Calculated properties

At the HSE06 level, the V_As–V_Ga pair in cubic gallium arsenide (net charge -1, electron spin 1/2, roughly Cs local symmetry) (remark: this charge is never the stable one) shows a total spin population on the As atoms of 0.27 electrons and a total spin population on the Ga atoms of 0.73 electrons. According to HSE06, the point defect Cl_N in 2H-aluminum nitride (charge q = 0, with off-site relaxation of Cl) has a Cl self-force constant along the softest principal axis of 7.4 eV/Å², a Cl self-force constant in the principal direction of intermediate stiffness of 7.4 eV/Å² and an on-site IFC of Cl (stiffest axis) of 25.1 eV/Å². At the r²SCAN+rVV10 level, substitutional defect Br_Te in an unsupported 2H-MoTe₂ sheet one monolayer thick (remark: such values missed their lab check) shows a (0/+1) level relative to the valence band maximum of 0.75 eV, a (0/+1) level's depth below the conduction band minimum of 0.43 eV, a (+1/0) transition level referenced to vacuum of -4.33 eV, a (-1/0) level relative to the valence band maximum of 1.29 eV, a (-1/0) level's depth below the conduction band minimum of -0.12 eV and a (0/-1) transition level referenced to vacuum of -3.79 eV. At the r2SCAN level, an O atom (bonded to 1 In and 2 Ga; 3.09 Å from the defect) at an O vacancy (charge +2; the missing O was bonded to 1 In and 2 Ga; nearest metals Ga at 2.6 Å, In at 2.7 Å, Ga at 3.1 Å, Ga at 3.3 Å and Zn at 3.4 Å) in amorphous indium gallium zinc oxide with an atomic ratio of In:Ga:Zn = 1:4:1 (remark: such values missed their lab check; a learned potential made the glass; includes a lasting rearrangement of the glass) shows a ¹⁷O NMR quadrupolar coupling parameter C_Q of 6.19 MHz and an asymmetry η_Q of the quadrupole coupling tensor of 0.30. According to PBE0-D3(BJ)/SMD//B3LYP-D4 with no outer waters, the binding of C₇H₃NO₄²⁻ to [Ru(H₂O)₆]³⁺ in water to give [Ru(C₇H₃NO₄)(H₂O)₃]⁺ and 3 H₂O (ligand, in any protonation state: dipicolinate) (remark: the same calculation in ωB97M-V/SMD missed its lab check; the method's mean absolute error on like measurements is 8.8 log units) has a log10 of the complex formation constant at 25 °C of 39.0. At the DD-r²SCAN level, the V_Hf–Hᵢ pair in polar orthorhombic hafnium oxide (space group #29) (ground-state configuration in each charge state) (remark: not checked against measurements) shows a relaxation volume for q = -3, E_F at the VBM of 7.3 Å³, a relaxation volume for q = -3, E_F at the CBM of 1.8 Å³, a formation energy shift per percent of tensile biaxial (001) strain, q = -3, at E_F = E_V of -89 meV/% and a dE^f/dε under [100] uniaxial tension, charge state -3, E_F = E_V of 13 meV/%. According to r²SCAN+rVV10//rev-vdW-DF2, the reaction Ru(PhEt)(chd)* → Ru(chd)* + PhEt* on Ru(10-15) (PhEt: ethylbenzene, chd: 1,3-cyclohexadiene) (remark: the same calculation in rev-vdW-DF2 missed its lab check; the barrier may be too low, as DFT didn't follow the whole path) has a transition-state energy relative to the gas-phase reactant of -6.05 eV. At the detailed balance with unit sticking on rev-vdW-DF2 level, Si-terminated CoSi₂(111) with an adsorbed I atom (remark: this method missed its lab check on binding energies) shows a log10 k_des(200 °C) in s⁻¹ of -12.5, a log10 k_des(300 °C) in s⁻¹ of -7.9 and a log10 k_des(400 °C) in s⁻¹ of -4.7. At the r²SCAN ΔSCF level, the mean line of the regular O atoms 3 to 5.5 Å from the metal in the orthorhombic Hf0.5Zr0.5O2 in a stack of Hf₀.₅Zr₀.₅O₂ (orthorhombic) between TiN(111) contacts (remark: one small model of the interface; the oxide's binding energies are probably too high) shows an O 1s XPS peak position in binding energy (E_F = 0, calibrated to one measured peak) of 531.57 eV. At the ωB97M-V/C-PCM//B3LYP-D4 level, F⁻-induced Ge–H bond scission in the SiGe model cluster Ge(SiH₃)(OH)₂–H in water (with 3 extra explicit water molecules and 1 M etchant, via an associative route other than the lowest route identified) (remark: this method missed its lab check; ωB97M-V's barriers for Ge and SiGe are far above those from measured etch rates) shows a Gibbs free energy barrier at 25 °C (largest rise from the reactants or any preceding minimum) of 129.3 kJ mol⁻¹. At the HSE06 (partly with r²SCAN force constants) + T-matrix and Boltzmann transport level, interstitial C in MgO (space group Fm-3m) (neutral, 2 unpaired electrons, 1e20 defects/cm³) (remark: the same calculation in r2SCAN missed its lab check; leaves out scattering by the defect's spin or reorientation) shows a phonon thermal conductivity at 300 K including only the defect's force-constant perturbation and not its mass of 39.6 W m⁻¹ K⁻¹. At the r2SCAN level, titanium on a tungsten site at a coherent twin boundary (CTB) on (112) in tungsten (space group #229) (remark: not checked against measurements) shows an E_seg at the site nearest the fault plane, negative for binding of 0.097 eV.